| crystal | symmetry | system | theory | remark | result |
|---|---|---|---|---|---|
| amorphous In-Zn oxide (In:Zn = 1:2) | - | O atom (neighbours Zn at 1.99 Å (which has 4 O), In at 2.08 Å (5 O), In at 2.14 Å (5 O); 2.47 Å from the defect) at an O vacancy holding one H (charge -1; as H on metal; the missing O was bonded to 2 In and 2 Zn; nearest metals In at 1.9 Å, Zn at 2.1 Å, Zn at 2.1 Å, In at 2.2 Å and Zn at 3.5 Å) | LAK on r2SCAN geometries | such values missed their lab check; a learned potential made the glass; it may ionize in a larger cell; metals trap two of the electrons, and in HSE06 such forms are almost never as stable as charge +1; the sign means little, as η is near 1 | ¹⁷O NMR quadrupolar coupling parameter C_Q -5.01 MHz; quadrupolar asymmetry 0.91 |
| gas-phase protolysis Ru(C2H5)Cp(CO)2 + CH3CH2OH → Ru(CH3CH2O)Cp(CO)2 + C2H6 | - | - | ωB97X-D3(BJ) | - | interatomic distance R(Ru-O) of the newly created bond in the first product 2.01 Å; first-product Mayer bond order for the newly created Ru–O bond 0.76; Hirshfeld partial charge on the Ru atom of the first product 0.39 e; length of the newly formed H–C bond in the second product 1.10 Å; MBO(H–C) for the new bond in the second product 0.98 |
| unmodified silver (111) | - | ordered monolayer of the amine C18H39N (R-NH2 → RNH2*, R = octadecyl), Γ = 4.63 molecules nm⁻², 1/cell | BEEF-vdW on rev-vdW-DF2 geometries | not checked against measurements | SAM formation energy per molecule vs the unfunctionalized surface and gas-phase precursor (negative if exothermic) -1.29 eV; work function of the unfunctionalized surface 4.64 eV |
| amorphous In-Ga-Zn-O (In:Ga:Zn = 2:1:3) | - | Ga atom (bonded to 5 O; 2.51 Å from the defect) at interstitial H (charge +1; as a hydroxyl; nearest metals Ga at 2.5 Å, In at 2.5 Å, Ga at 2.8 Å, Zn at 2.9 Å and In at 2.9 Å) | HSE06 on r2SCAN geometries | such values missed their lab check; a learned potential made the glass | ⁷¹Ga NMR quadrupolar coupling parameter C_Q -8.1 MHz |
| H-covered NbN(100) at a coverage of 15.5 H atoms/nm², starting from the clean surface | - | simulation cell with a 0.78 nm² cross-section parallel to the surface | r2SCAN+rVV10 | a rebuilt layer, which a real surface needn't reach; from a provisional projection | bond-averaged ICOHP before surface treatment for the retained back bonds to niobium of a raised surface nitrogen atom binding 3 added H -3.49 eV; avg. intact N-Nb back-bond ICOHP (after modification, lifted surface N bonded to 3 added H) -2.97 eV |
| amorphous In-Ga-Zn oxide (In:Ga:Zn = 2:3:1) | - | O atom (bonded to 2 In and 1 Ga; 3.84 Å from the defect) at interstitial H (charge -1; as H on metal; nearest metals In at 1.7 Å, In at 3.0 Å, Ga at 3.1 Å, Ga at 3.3 Å and Ga at 3.6 Å) | HSE06 on r2SCAN geometries | such values missed their lab check; a learned potential made the glass; usually not the lowest form at this charge | ¹⁷O NMR quadrupolar coupling parameter C_Q 5.03 MHz |
| dysprosium oxide | #206 | copper at the dysprosium position, lattice site of multiplicity 8 and Wyckoff letter a, bonded to 6 O, bond lengths averaging 2.28 Å | r2SCAN with HSE06 band edges | less sure for a partly filled d or f shell; the carriers may be the host's own; a charge may not be stable; the host's gap may be too narrow; this method missed its lab check | E(+2/+1) - E_VBM 0.54 eV; E_CBM - E(+2/+1) 4.91 eV |
| bare Ru(0001) | - | N atom (in C8H24N4Ta; bonded to 2 C and Ta) of the adsorbed product of the step Ta(NMe2)5 → Ta(NMe2)4* + NMe2*, coverage 0.99 per nm² | RPBE ΔSCF on r2SCAN+rVV10 geometries | not checked against measurements; the product may have lower forms; the hole is probably overscreened in this small cell; a charge-transfer final state, so the main line may lie higher | core-level N 1s binding-energy shift (relative to N bonded to 2 C and Ta in gaseous Ta(NMe2)5, a mean over 5 such atoms, after adding the adsorbate-free surface's work function) 0.24 eV |